Ag13In2 in P-1, (100) surface, 9.9 Å film / GGA-PBEsol / density of states within about 0.2 eV of the Fermi level: 0.282 states/eV per atom
Ti2Rh3 in I4/mmm, (001) surface, 7.5 Å film / LDA / density of states within about 0.2 eV of the Fermi level: 0.998 states/eV per atom